compound & symmetry & system & method & electron work function [eV] \\
\hline
SrRhAs & P2$_1$3, no. 198 & (001) surface, 6.5 Å thin film & r²SCAN+SOC & 3.27 \\
Pt$_2$Pd$_5$ & C2/m, no. 12 & (001) surface, 18.2 Å thin film & GGA-PBEsol & 4.88 \\
W3Si4 & I4/mmm & (100) surface, 7.9 Å film & v2-sregTM & 4.64 \\
Ti$_{13}$Ni$_2$ & P$\bar{1}$, no. 2 & (110) surface, 8.3 Å thin film & HISS & 3.57 \\